DFT results

- CoCu3Al3 (space group R3m), +1.2% biaxial strain in the (0001) plane: EAM (force field) (remark: doubtful: it relaxed to a cell whose proportions differ from the given one's by over 8%) volume 14.1 A^3/atom